Computed values

ZnLu2Si2 (Immm) by DFT (r2SCAN) => density ρ 8.345 g/cm³, mean nearest-neighbour (NN) spacing 2.624 Å, unit-cell edge length a 3.988 Å, b lattice parameter 5.565 Å, cell length c 8.457 Å, mean distance d_avg of the 4 nearest atoms from the Zn site 2.556 Å
La5Sn4 (C2/m) by DFT (r2SCAN) => density ρ 6.542 g/cm³, mean nearest-neighbour (NN) spacing 3.179 Å, unit-cell edge length a 11.97 Å, b lattice parameter 4.854 Å, cell length c 11.13 Å, conventional-cell β 113.4 degrees